DFT results

formula  symmetry  case  method  remark  formation energy [eV/atom]
Y2Pt4ZnPb3  P-4m2  -  DFT-PBEsol  -  -0.45
rhombohedral Ag1 Ir2 Li1 O6  R3, rhombohedral  -  RPA@r2SCAN  doubtful: it includes the strain energy of another functional's geometry  -0.70
rhombohedral B7 P4 Sb3  R3m, rhombohedral  -  rSCAN  doubtful: it includes the strain energy of another functional's geometry  0.03
HfZrCu2Ga2  P-6m2  P-6m2 order with 75% unlike pairs  DFT-HSE06  doubtful: it includes the strain energy of another functional's geometry  -0.46
tetragonal Al8 Pb1  I4/mmm, tetragonal  -  SevenNet-l3i5 (machine-learned potential)  -  0.09
tetragonal Ag4 Pt1 Sc5  P4/mmm, tetragonal  -  DFT-PBEsol  -  -0.49
hexagonal P4 Sc1 Zr1  P6/mmm, hexagonal  -  DFT (LDA)  -  -0.54
tetragonal Ru1 Ta6 V1  I4/mmm, tetragonal  -  RPA@r2SCAN  -  -0.15
trigonal Al1 Ga7 S8  P3m1, trigonal  -  rVV10  -  -0.79
rhombohedral Co1 O6 Sr3 Zn1  R$\bar{3}$c, rhombohedral  ferromagnetic configuration  DFT-PBEsol  -  -2.20
orthorhombic Co1 Ge2 Ir1 Ti2  Pmc2$_{1}$, orthorhombic  -  r2SCAN+rVV10  -  -0.69
hexagonal Cd1 Ga1 Sc1  P$\bar{6}$m2, hexagonal  -  RPA@r2SCAN  -  -0.38
tetragonal As3 Ba2 Pd4 Sb1  P$\bar{4}$m2, tetragonal  -  DFT (LDA)  doubtful: it includes the strain energy of another functional's geometry  -0.78
trigonal S2 Se4 Sn3 Te2 Ti1  P3m1, trigonal  -  SOGGA  doubtful: it includes the strain energy of another functional's geometry  -0.26
tetragonal Au4 Sc3  I4/mmm, tetragonal  -  DFT-PBEsol  -  -0.73
monoclinic Bi1 Ca2 O6 Sb1  C2/m, monoclinic  -  DFT-PBEsol  -  -2.15
tetragonal C1 N1 Ti1 Zr1  P4/mmm, tetragonal  -  DFT-r2SCAN  -  -1.51
triclinic Ge4 S3 Se1  P1, triclinic  -  r2SCAN-L  doubtful: it includes the strain energy of another functional's geometry  -0.24
triclinic F7 P1 Pb1  P$\bar{1}$, triclinic  -  rVV10  -  -2.61
orthorhombic Co1 Fe3 Ni7 Pt1  Pmm2, orthorhombic  -  DFT-PBEsol  -  -0.09
tetragonal scheelite BiVO$_{4}$  -  -  MS-PBEl  doubtful: it includes the strain energy of another functional's geometry  -1.84
trigonal B2 Ga1 P2 Sb1  P3m1, trigonal  -  MS2  doubtful: it includes the strain energy of another functional's geometry  0.02
NbGaF3  Pm-3m  -  DFT-r2SCAN  doubtful: a missing or small moment may come from starting with too little spin, or none  -1.75
tetragonal Mn2 Mo3 Ni3 Pt2  P4/mmm, tetragonal  -  PET-OMat-S (machine-learned potential)  -  -0.11